Simulation summary

We ran PBEsol on Sr4PtAu (No. 123) and found that its lowest q = 0 optical phonon frequency ν_opt (minus sign if imaginary) is 40.40 1/cm.
When ScBiS3 (R3c) (-1.6% uniaxial strain along [1-100]) is calculated with HSE06, the lowest q = 0 optical phonon frequency ν_opt (minus sign if imaginary) is 46.56 1/cm.
We ran r2SCAN on Cs2KRbCa4Sb4 (No. 107) (-1% uniaxial strain along [100]) and found that its lowest q = 0 optical phonon frequency ν_opt (minus sign if imaginary) is 37.42 1/cm, its ε_∞ (isotropic average) is 5.497 and its long-wavelength refractive index n_∞ averaged over polarisation directions is 2.345.
We ran PET-OMat-S+D3(BJ) (machine-learned potential) on chlorine monofluoride (No. 14) (remark: doubtful: it relaxed to a cell whose proportions differ from the given one's by over 8%) and found that its lowest q = 0 optical phonon frequency ν_opt (minus sign if imaginary) is 40.25 1/cm.